Calculated properties

[r2SCAN] β-CuCNS (P63mc), -3% uniaxial strain along [11-20]: harmonic average of the effective mass of holes over crystal directions = 0.844 m_e, E_strained − E_unstrained = 1.903 meV/atom, applied uniaxial stress (σ > 0 for tension) = -1.137 GPa
[r2SCAN] tetragonal AlYLa2O6 (I4/m) (remark: doubtful): harmonic average of the effective mass of holes over crystal directions = 2.077 m_e
[MS-B86bl] monoclinic As2Se3 (C2/m), at 4.5 GPa: harmonic average of the effective mass of holes over crystal directions = 0.225 m_e
[r2SCAN] rhombohedral Ga4HgAs4Se (R3m): harmonic average of the effective mass of holes over crystal directions = 0.096 m_e
[PBEsol] tetragonal Ta2SrO6 (P4/mmm) (remark: doubtful): harmonic average of the effective mass of holes over crystal directions = 1.408 m_e
[TASK] tetragonal MgSr2BaAs2O (I4mm), on the lattice of BaSr2MgSb2O (remark: doubtful): harmonic average of the effective mass of holes over crystal directions = 0.634 m_e
[PBEsol] orthorhombic Ga4BaO7 (Pmn21), -1% biaxial strain in the (001) plane: harmonic average of the effective mass of holes over crystal directions = 2.495 m_e, E_strained − E_unstrained = 0.955 meV/atom, mean biaxial stress (tension positive) = -0.834 GPa
[r2SCAN+D3(BJ)] monoclinic C6H14Te5 (C2), at 3 GPa (remark: doubtful): harmonic average of the effective mass of holes over crystal directions = 1.359 m_e